Calculated properties

α-cristobalite SiO₂(101) surface with 4.9 single silanol groups per nm², band of the umbrella of CH3 bonded to C (one mode per cell) at the reacting site after the step O-H* + Si(nPr)Cl3 → O-Si(nPr)Cl2* + HCl, cell area 1.6 nm² | GGA-PBEsol (remark: not checked against measurements; the product may have lower forms; rough, from few k-points) | infrared band strength per cell, summed over the two in-plane axes: 1.5 km/mol
12.5 cat.% Y + 6.25 cat.% Si co-doped tetragonal HfO₂ (P42/nmc) with compensating O vacancies on 3.12% of O sites, fully relaxed, single Hf₂₆Y₄Si₂O₆₂ SQS | HSE06 on r2SCAN+rVV10 geometries (remark: not checked against measurements) | calculated bandgap (counting any defect levels): 6.04 eV